ZrPtSi2 (space group #31), (100) slab, 8.1 Å film
functional: MACE-MPA-0 (machine-learned potential)
surface energy: 1.21 J/m²

Ga3PAsSb (space group #156), (11-20) slab, 4.1 Å film
functional: PET-OMat-S (machine-learned potential)
surface energy: 0.39 J/m²